Compound & Case & Method & Remark & Result \\
\hline
pristine TiN(100) surface & reaction SiCl3* → SiCl2* + Cl* (further dissociation; following Si2Cl6 → SiCl3* + SiCl3*; the grafted Si is bonded to no atom of the surface; SiCl3 = trichlorosilyl), surface supercell of 1.16 nm² & r2SCAN+rVV10 & its electronic state is in doubt & zero-point energy correction to the activation energy -0.03 eV; ΔE_ZPE of the reaction 0.01 eV \\
α-cristobalite SiO2(101) with 4.9 single silanols per nm² & reaction O-SnBr3* + NH3 → O-SnBr2(NH2)* + HBr (co-reactant's ligand exchange; following O-H* + SnBr4 → O-SnBr3* + HBr; the grafted Sn is bonded to one O of the surface), 1.63 nm² cell & r2SCAN+rVV10 & - & ZPE contribution to Ea (from the adsorbed state) -0.22 eV; ZPE contribution to the barrier height measured from the separated reactants -0.06 eV; ΔZPE of adsorption prior to reaction 0.15 eV; change in zero-point energy from isolated reactants to isolated products -0.07 eV \\
(100) LiF surface & ligand transfer F* + SiHCl(CH3)2 → H* + SiFCl(CH3)2, which hands H to a top Li atom (originally bonded to 5 F), cell area 1.18 nm² & r2SCAN+rVV10 & the saddle may be that of another motion & ΔE_ZPE for the barrier measured from the adsorbed state -0.10 eV; ZPE correction to ETS (referenced to separated reactants) -0.09 eV \\
LaF3(0001) & ligand transfer F* + BCl3 → Cl* + BFCl2, which hands Cl to a top La atom (originally bonded to 9 F; already with 1 Cl in place of as many F), 1.33 nm² cell & r2SCAN+rVV10 & other bonds change too & ΔE_ZPE for the barrier measured from the adsorbed state 0.01 eV; ZPE correction to ETS (referenced to separated reactants) 0.04 eV; zero-point vibrational energy correction to the overall reaction energy, separated reactants to separated products 0.03 eV \\
bare Re(0001) & reaction AlMe3 → AlMe2* + Me* (dissociative adsorption), 1.05 nm² cell & r2SCAN+rVV10 & - & ZPE(TS) − ZPE(adsorbed state) 0.00 eV; zero-point vibrational energy (ZPVE) correction to the TS energy, relative to the separated reactants 0.02 eV; zero-point vibrational energy (ZPVE) correction to the adsorption energy of the reactant before it reacts 0.03 eV; difference in zero-point energy between the product and the separated reactants (product minus reactants) -0.01 eV \\
InN(0001) surface with hydrogen adatoms & reaction Al(CH3)3(g) + H* → Al(CH3)2* + CH4(g) (exchange with a surface group; the molecule's C atom bonds to the surface group's H atom, and the rest of the molecule stays on the surface) at a surface In atom, H-covered to 0.75 monolayer, 1.30 nm² periodic surface cell & r2SCAN+rVV10 & a carrier lies partly on the slab's underside & ZPE(TS) − ZPE(adsorbed state) -0.04 eV; zero-point vibrational energy (ZPVE) correction to the TS energy, relative to the separated reactants 0.02 eV; zero-point vibrational energy (ZPVE) correction to the adsorption energy of the reactant before it reacts 0.06 eV \\
clean Cu(100) & reaction NH3 → NH2* + H* (dissociative adsorption), surface supercell of 1.01 nm² & r2SCAN+rVV10 & - & ZPE(TS) − ZPE(adsorbed state) -0.21 eV; zero-point vibrational energy (ZPVE) correction to the TS energy, relative to the separated reactants -0.11 eV; zero-point vibrational energy (ZPVE) correction to the adsorption energy of the reactant before it reacts 0.09 eV; difference in zero-point energy between the product and the separated reactants (product minus reactants) -0.11 eV \\
adsorbate-free InP(110) & reaction H2O(g) → OH* + H* (dissociative adsorption; OH goes to the In atom and H to the P atom) at two top atoms that face each other across a trough (bare In and bare P), simulation cell of area 1.47 nm² & r2SCAN+rVV10 & - & ZPE contribution to Ea (from the adsorbed state) -0.17 eV; ZPE contribution to the barrier height measured from the separated reactants -0.08 eV; ΔZPE of adsorption prior to reaction 0.09 eV; ZPE(product) − ZPE(separated reactants) -0.02 eV \\
2×1-reconstructed Ge(100) with each dimer atom terminated by one H & reaction Ge-H* + SiH2(NEt2)2 → Ge-NEt2* + SiH3(NEt2) (ligand's swap with surface hydrogen), surface supercell of 1.28 nm² & r2SCAN+rVV10 & - & ZPE(TS) − ZPE(adsorbed state) -0.01 eV; zero-point vibrational energy (ZPVE) correction to the TS energy, relative to the separated reactants 0.00 eV; zero-point vibrational energy (ZPVE) correction to the adsorption energy of the reactant before it reacts 0.00 eV; zero-point vibrational energy (ZPVE) correction to the reaction energy between separated reactants and separated products -0.02 eV \\
monoclinic HfO2(-111) hydroxylated to 2.3 terminal OH/nm² and 2.3 bridging OH/nm² & reaction O-H* + BCl3 → O-BCl2* + HCl (first ligand exchange), simulation cell of area 1.31 nm² & r2SCAN+rVV10 & other bonds change too; the saddle may be that of another motion & ZPE contribution to Ea (from the adsorbed state) -0.13 eV \\
Si0.5Ge0.5(100)(2×1) with two H per dimer (one on each atom) & etch step (*Si)GeH3 + *Ge-H → *Si + *Ge + GeH4(g) (GeH4 leaving, with a neighbour's H; once the site has reacted with 2 H2), at the Ge atom initially coordinated to three H at 1.53, 1.53 and 1.54 Å and one Si at 2.40 Å, breaking the 2.40 Å bond, 1.22 nm² supercell & r2SCAN+rVV10 & one random arrangement of the alloy & ZPE correction to the activation barrier -0.11 eV \\
otherwise clean Si(001)-2×1, strained by +3.0% in its plane & reaction SiH2Cl* → SiH2* + Cl* (decomposition of an adsorbed fragment; the group's Cl moves to a surface Si atom that is three or more bonds from its site, and its Si atom bonds to a surface Si atom that is two bonds from its site) at the two atoms of one dimer (Si-SiH2Cl and Si-Cl), 2.51 nm² cell & r2SCAN+rVV10 & a bare dimer is flat rather than buckled in some state; on this stretched face a flat dimer may be lower; the reference surface relaxed to a lower form & zero-point energy correction to the activation energy -0.03 eV \\
pristine monoclinic ZrO2(-111) & etch step Br2(g) → Br (on 1 O) + Br (on 1 Zr) (Br2 breaking its Br-Br bond), in-plane cell area of 1.33 nm² & r2SCAN+rVV10 & - & zero-point vibrational energy (ZPVE) correction to the barrier height from the adsorbed state 0.00 eV; zero-point vibrational energy (ZPVE) contribution to the transition state energy relative to isolated reactants 0.01 eV; zero-point vibrational energy (ZPVE) correction to the pre-reaction adsorption energy 0.01 eV; ΔE_ZPE for forming the product from the separated reactants 0.02 eV \\
pristine RuO2(110) surface & etch step NF3(g) → F (on 1 Ru) + NF2 (on 1 Ru) (NF3 breaking its N-F bond), cell area 1.18 nm² & r2SCAN+rVV10 & r2SCAN+rVV10's magnetism here may be an artefact & ΔE_ZPE for the barrier measured from the adsorbed state -0.04 eV; ZPE correction to ETS (referenced to separated reactants) 0.02 eV; ΔZPE_ads (before reaction) 0.05 eV; reaction ZPE change, ΔZPE_rxn (product minus separated reactants) 0.05 eV \\
pristine amorphous InGaZnO4 & reaction TiCl4 → TiCl3* + Cl* (dissociative adsorption), simulation cell of area 1.16 nm² & r2SCAN+rVV10 & one patch of a glass that a learned potential made & ZPE contribution to Ea (from the adsorbed state) 0.00 eV; ZPE contribution to the barrier height measured from the separated reactants 0.03 eV; ΔZPE of adsorption prior to reaction 0.03 eV; ZPE(product) − ZPE(separated reactants) 0.04 eV \\
β-Si3N4(0001) surface with 6.0 NH2/nm² and 6.0 NH/nm² & reaction N-Zr(NEtMe)3* + NH3 → N-Zr(NH2)(NEtMe)2* + HNEtMe (co-reactant's ligand exchange; following N-H* + Zr(NEtMe)4 → N-Zr(NEtMe)3* + HNEtMe; the grafted Zr is bonded to one NH and one NH2 of the surface), surface supercell of 1.50 nm² & r2SCAN+rVV10 & - & ZPE(TS) − ZPE(adsorbed state) -0.15 eV; zero-point vibrational energy (ZPVE) correction to the TS energy, relative to the separated reactants -0.06 eV; zero-point vibrational energy (ZPVE) correction to the adsorption energy of the reactant before it reacts 0.09 eV; zero-point vibrational energy (ZPVE) correction to the reaction energy between separated reactants and separated products 0.02 eV \\
bare In0.5Ga0.5As(110) & etch step (*As)2(*Br)2InBr → the surface without it + InBr3(g) (InBr3 leaving; once the site has reacted with 3 Br2), 1.46 nm² cell & r2SCAN+rVV10 & the alloy is an ordered stand-in; the saddle covers only part of the step & ZPE correction to the activation energy -0.01 eV \\
otherwise clean InSb(110) & reaction AsH3(g) + Cl* → AsH2* + HCl(g) (exchange with a surface group; the molecule's H atom bonds to the surface group's Cl atom, and the rest of the molecule stays on the surface) at a surface In atom, a neighbouring Sb bears H, 1.80 nm² cell & r2SCAN+rVV10 & - & ZPE(TS) − ZPE(adsorbed state) -0.12 eV; zero-point vibrational energy (ZPVE) correction to the TS energy, relative to the separated reactants -0.07 eV; zero-point vibrational energy (ZPVE) correction to the adsorption energy of the reactant before it reacts 0.05 eV; zero-point vibrational energy (ZPVE) correction to the reaction energy between separated reactants and separated products -0.02 eV \\
hydroxylated β-Ga2O3(010) with 5.8 μ1-OH and 5.8 μ-OH per nm² & etch step *Ga + *OH + HF(g) + HF(g) → *Ga-F + HF(g) + H2O(g) (HF turning OH into H2O, with a second HF as the proton's relay), in-plane cell area of 1.37 nm² & r2SCAN+rVV10 & the saddle covers only a later part of the step & zero-point correction to the activation barrier (from the start of the path) -0.02 eV; zero-point vibrational energy (ZPVE) contribution to the transition state energy relative to isolated reactants 0.19 eV \\
otherwise unpassivated GaN(10-10) surface & reaction B(C2H5)3(g) + NH2* → NH(B(C2H5)2)* + C2H6(g) (exchange with a surface group; the two bonds swap partners) at a surface Ga atom, co-adsorbed H on an adjacent N, slab supercell with 1.32 nm² surface area per side & r2SCAN+rVV10 & - & ΔZPE of the activation barrier (from an intermediate) -0.14 eV; zero-point vibrational energy (ZPVE) correction to the TS energy, relative to the separated reactants -0.05 eV; zero-point vibrational energy (ZPVE) correction to the adsorption energy of the reactant before it reacts 0.09 eV; zero-point vibrational energy (ZPVE) correction to the reaction energy between separated reactants and separated products 0.02 eV \\
4H-SiC(000-1) surface with each topmost C atom terminated by one H atom & etch step (*Si)2CH2 + H(g) → (*Si)CH3 + *Si• (H• breaking the C-Si back bond, from the C side; once the site has reacted with 1 H2), in-plane cell area of 0.98 nm² & r2SCAN+rVV10 & on the hexagonally stacked one of this polytype's two terraces & zero-point vibrational energy (ZPVE) correction to the barrier height from the adsorbed state 0.04 eV; zero-point vibrational energy (ZPVE) contribution to the transition state energy relative to isolated reactants 0.06 eV; zero-point vibrational energy (ZPVE) correction to the pre-reaction adsorption energy 0.02 eV; ΔE_ZPE for forming the product from the separated reactants 0.24 eV \\
As-dimer-terminated (2×2)-GaAs(100) with a single H on every dimer & etch step *Ga + *AsH + HF(g) + H2O(g) → *Ga-F + *AsH-H + H2O(g) (HF splitting its H-F bond over Ga and AsH, with H2O as the proton's relay), cell area 1.28 nm² & r2SCAN+rVV10 & - & ΔE_ZPE for the barrier measured from the adsorbed state -0.10 eV; ZPE correction to ETS (referenced to separated reactants) 0.05 eV; ΔZPE of co-adsorption of both reactants, pre-reaction 0.15 eV; zero-point vibrational energy correction to the overall reaction energy, separated reactants to separated products -0.02 eV \\
β-ZrF4(100) with one additional formula unit of ZrF4 & ligand transfer F* + SiCl4 → Cl* + SiFCl3, which hands Cl to the added Zr atom (originally bonded to 6 F; already with 2 Cl in place of as many F), cell area 1.54 nm² & r2SCAN+rVV10 & - & ΔE_ZPE for the barrier measured from the adsorbed state 0.00 eV; ZPE correction to ETS (referenced to separated reactants) 0.02 eV; ΔZPE_ads (before reaction) 0.02 eV \\
bare MgO(100) & etch step CF3I(g) → CF3 (on 2 Mg and 1 O) + I (on 2 Mg), with the surface's Mg-O parted (CF3I breaking its C-I bond), 1.41 nm² cell & r2SCAN+rVV10 & - & zero-point vibrational energy (ZPVE) correction to the barrier height from the adsorbed state -0.04 eV; zero-point vibrational energy (ZPVE) contribution to the transition state energy relative to isolated reactants -0.03 eV; zero-point vibrational energy (ZPVE) correction to the pre-reaction adsorption energy 0.01 eV; ΔE_ZPE for forming the product from the separated reactants 0.05 eV \\